First-principles data

According to RPBE on rescaled r2SCAN geometries, an excess carbon atom in a-Ti35Al15N50 (in one cell, at the highest saddle of the easiest endless path, with nearby atoms N 1.41, N 1.41, Ti 2.08, Ti 2.24, Ti 2.51 Å away, without zero-point energy) (remark: not checked against measurements; the glass itself settled at a saddle, which makes this unsure; a most stable site has a host atom moved to another place, and a lower one may have been missed; for H in metallic glasses such barriers are mostly above the measured ones; a learned potential made the glass) has a diffusion energy barrier of 3.02 eV.

According to RPBE on rescaled r2SCAN geometries, an excess chlorine atom in a-Ta50Si20N30 (in one cell, at the highest saddle of the easiest endless path, with nearby atoms Si 2.26, Ta 2.39, Ta 2.45, Si 2.46, Ta 2.47, Ta 2.65 Å away, without zero-point energy) (remark: not checked against measurements; a site's energy may be too low, if the glass itself settled; a most stable site has a host atom moved to another place, and a lower one may have been missed; a lower path may have been missed; for H in metallic glasses such barriers are mostly above the measured ones; a learned potential made the glass) has a diffusion energy barrier of 4.37 eV.

According to RPBE on rescaled r2SCAN geometries, an excess fluorine atom in a-WN (in one cell, at the highest saddle of the easiest endless path, with nearby atoms W 1.99, W 2.13, W 2.14, N 2.26, N 2.27 Å away, without zero-point energy) (remark: not checked against measurements; a cell of the glass isn't fully settled; the settled glass's own saddles weren't calculated, which makes the barrier unsure; a most stable site has a host atom moved to another place, and a lower one may have been missed; for H in metallic glasses such barriers are mostly above the measured ones; a learned potential made the glass) has a diffusion energy barrier of 2.45 eV.

At the PBEsol on rescaled r2SCAN geometries level, an extra F atom in amorphous TaN (mean over cells, without zero-point energy) (remark: not checked against measurements; a most stable site has a host atom moved to another place, and a lower one may have been missed; an unconverged hop may be higher; leaves out a cell with no converged saddle; for H in metallic glasses such barriers are mostly above the measured ones; a learned potential made the glass) shows a diffusion energy barrier of 2.89 eV.